Computed values

[r²SCAN-D4/SMD//B3LYP-D4] Si(OH)3-OH(aq) hydrolysis via Si–O scission, 4 additional explicit water molecules, pure water, associative pathway, not the lowest one found (remark: this method missed its lab check): Gibbs free energy barrier at 25 °C (largest rise from the reactants or any preceding minimum) = 72.8 kJ mol⁻¹
[LAK on r²SCAN geometries] InAlP2 (P-4m2) with C on 6.25% of the Al sites (6.8×10²⁰ cm⁻³), ordered alloy, periodic array of neutral dopants, at the undoped r2SCAN lattice, site symmetry m, no spin-orbit coupling (remark: not checked against measurements; another form is close in energy, and other methods may prefer it): dopant-induced shift ΔE of the lowest-lying sublevel of the majority-spin valence-band edge = 0.015 eV, spectral weight of the lowest level of the split valence band edge (majority spin) = 47 %, change in energy with doping of the next-to-lowest level split from the top of the valence band, for majority spin = 0.129 eV, VBM spectral weight in the second lowest of its split levels (majority spin) = 30 %, doping shift of level 3 (counted upward in energy) of the split VBM, majority spin = 0.559 eV, spectral weight of level 3 (third-lowest in energy) of the split valence band edge, majority spin = 8 %
[r²SCAN] amorphous multicomponent oxide with In, Ga and Zn cations in a mole ratio of 4:1:1, In atom (with a share of the trapped electrons; neighbours O at 2.13, 2.17, 2.22, 2.32 and 2.41 Å; nearest metal In at 2.89 Å; 2.69 Å from the defect) at interstitial H (charge -1; as a hydroxyl; nearest metals In at 2.6 Å, In at 2.7 Å, In at 2.7 Å, In at 2.7 Å and In at 2.7 Å) (remark: a learned potential made the glass; the structure isn't a minimum in HSE06; it may ionize in a larger cell; metals trap two of the electrons, and in HSE06 such forms are almost never as stable as charge +1): s-electron gain inside the atomic sphere vs. the same atom with no defect = 0.05
[rev-vdW-DF2] atomic F on the Si/Ti-terminated Ti5Si3(0001) surface, 2.1 F atoms/nm², most stable site (remark: this method missed its lab check on pure metals; not fully relaxed): adsorption energy of F referenced to gaseous HF minus ½ H2, negative if exothermic = -2.66 eV